Computed values

Calculations on the (001) orthorhombic Au2BaSiSe4 surface (space group I222, #23) (d_slab = 4.1 Å) with r2SCAN+rVV10 yield an electron affinity of 3.3 eV.
With HSE06 hybrid DFT, we obtain for the (100) surface plane of monoclinic gallium tantalate (GaTaO4) (space group C2/m, #12) (d_slab = 18.0 Å) an electron affinity of 2.3 eV.
With HSE06 hybrid DFT, we obtain for an atomically thin sheet of PtTeSe4 an electron affinity of 4.3 eV.
Calculations on a neutral vacancy on the sulfur sublattice (V_S) (site 2 of 3) in a sheet of ZnPS3 (30-atom supercell) with mBEEF (remark: doubtful) yield an electron affinity of 3.8 eV.